DFT results

OH-terminated α-cristobalite SiO2(101) with 4.9 single Si-OH groups per nm², band of the antisymmetric C-H stretch of CH3 bonded to N (the lower in wavenumber of 2 such; 5 modes per cell) at the reacting site after the step O-SiMe3* + ZrCp(NMe2)3 → O-Zr(C5H5)(NMe2)2* + SiMe3(NMe2) (earlier: SiMe3(NMe2) binds at O-H and loses NMe2 as HNMe2), lateral cell size 1.6 nm² | rev-vdW-DF2 (remark: the product may have lower forms) | mean bond length ⟨r⟩ of the stretching bonds: 1.109 Å